First-principles data

[r²SCAN+rVV10] aminated (001)-oriented monoclinic HfO2 with surface densities of 3.8 nm⁻² for bridging NH2 and 3.8 nm⁻² for bridging OH, C atom (in C6O6W; bonded to O and W; C-O 1.15 Å, C-W 2.05 Å; one of 4 alike) of reacted W(CO)6 (turned into C6H2NO6W (with NH2 from the slab, on Hf)), surface concentration Γ = 0.95 nm⁻² (remark: the surface is metastable, as it has a lower form; other products may be lower): vertical distance above the highest heavy atom of the adsorbate-free surface = 4.1 Å
[r²SCAN+rVV10] pristine p(2×2)-reconstructed Si(100) with buckled dimers, C atom (in C8H21N2Si; bonded to N and 3 C; C-N 1.48 Å, C-C 1.53 Å) of reacted SiH2(NHtBu)2 (split into C8H21N2Si (on Si) and H (on Si)), surface concentration Γ = 0.42 nm⁻² (remark: other products may be lower): vertical distance above the highest heavy atom of the adsorbate-free surface = 3.3 Å